At the r2SCAN+rVV10 level, an m-ZrO2 (-111) slab in vacuum (P21/c, 3 cation layers) (with 4 H2O taken up on each face per 44 Å² cell) (remark: not checked against measurements) shows a tensile surface stress along the 6.76 Å in-plane lattice vector (compression negative) of 1.32 N/m, an in-plane surface stress normal to the 6.76 Å lattice vector (positive = tensile) of 1.60 N/m and a shear surface stress along the 6.76 Å cell edge (absolute value) of 0.02 N/m.